monoclinic AlGaNi₃Zn₂ (C2/m); PBEsol; D(E) averaged from about 0.4 eV below to about 0.4 eV above EF 0.477 states/eV per atom; ΔE_mix vs. R-3m Ni₃Zn₃Ga and R-3m Ni₃Al₃Ga 5.868 meV per atom
orthorhombic Ag₂Ga₃Sn₃ (C222); HSE06 (remark: doubtful: it relaxed to a cell whose proportions differ from the given one's by over 8%); D(E) averaged from about 0.4 eV below to about 0.4 eV above EF 0.343 states/eV per atom
hexagonal dinickel germanide (Ni₂Ge) (P6₃/mmc), germanium-site chromium (Cr_Ge), 16.7% Cr substitution; MS-PBEl; D(E) averaged from about 0.4 eV below to about 0.4 eV above EF 0.646 states/eV per atom; degree of spin polarisation around EF 11.47 %; net spin magnetization integrated over the cell 3.608 μ_B; maximum local spin moment 2.933 μ_B
orthorhombic HfO₈TiV₂ (Imm2); PBEsol; D(E) averaged from about 0.4 eV below to about 0.4 eV above EF 0.319 states/eV per atom; degree of spin polarisation around EF 87.29 %; maximum local spin moment 0.903 μ_B
monoclinic MgMn₂Pd₅ (C2/m), palladium-site cadmium (Cd_Pd) (next to 2 Mg, 4 Mn and 6 Pd), 1 in every 20 substituted; r2SCAN; D(E) averaged from about 0.4 eV below to about 0.4 eV above EF 0.352 states/eV per atom; degree of spin polarisation around EF 1.15 %; net spin magnetization integrated over the cell 0.176 μ_B; maximum local spin moment 4.211 μ_B
hexagonal AlCN₂Ti₄ (P6₃/mmc), nitrogen-site phosphorus (P_N), 25% P substitution; AM05; D(E) averaged from about 0.4 eV below to about 0.4 eV above EF 0.443 states/eV per atom
Ni2Al9 (P21/c); PBEsol; D(E) averaged from about 0.4 eV below to about 0.4 eV above EF 0.332 states/eV per atom
trigonal NiRh₂Zn₃ (P-3m1); PBEsol; D(E) averaged from about 0.4 eV below to about 0.4 eV above EF 0.543 states/eV per atom; modulus of rigidity (Hill average) 74.21 GPa; E_VRH 197.2 GPa; C11 319.7 GPa; C12 140.6 GPa; C13 112.8 GPa
tetragonal Se₄Ti₅ (I4/m), titanium-site ruthenium (Ru_Ti) (7-fold site), 1 in every 15 substituted; r2SCAN; D(E) averaged from about 0.4 eV below to about 0.4 eV above EF 0.672 states/eV per atom
hexagonal molybdenum mononitride (MoN) (P6₃/mmc), molybdenum-site rhodium (Rh_Mo) (site 1 of 2), 1 in every 16 substituted; OFR2; D(E) averaged from about 0.4 eV below to about 0.4 eV above EF 0.428 states/eV per atom
cubic AlCoCu (F-43m), copper-site zinc (Zn_Cu), 1 in every 8 substituted; LDA; D(E) averaged from about 0.4 eV below to about 0.4 eV above EF 1.020 states/eV per atom; maximum local spin moment 0.000 μ_B
orthorhombic Co₃Fe₄Ni₂Pt (Amm2); PBEsol; D(E) averaged from about 0.4 eV below to about 0.4 eV above EF 1.122 states/eV per atom; degree of spin polarisation around EF -26.38 %; maximum local spin moment 2.720 μ_B
monoclinic GeSi₇Ti₃W (P2), neutral silicon vacancy (V_Si) (site 6 of 7), supercell of 36 atoms; r2SCAN; D(E) averaged from about 0.4 eV below to about 0.4 eV above EF 0.366 states/eV per atom
trigonal Pt₂Se₈SnTi (P3m1), tin-site aluminum (Al_Sn), 1 in every 4 substituted; rVV10; D(E) averaged from about 0.4 eV below to about 0.4 eV above EF 0.326 states/eV per atom
Ba2ZnIn (I4/mmm); r2SCAN; D(E) averaged from about 0.4 eV below to about 0.4 eV above EF 0.740 states/eV per atom; modulus of rigidity (Hill average) 14.89 GPa; E_VRH 36.96 GPa; C11 46.73 GPa; C12 7.73 GPa; C13 16.94 GPa
orthorhombic Al₂InMgSr (Imm2), strontium-site calcium (Ca_Sr), 1 in every 9 substituted; HSE06; D(E) averaged from about 0.4 eV below to about 0.4 eV above EF 0.240 states/eV per atom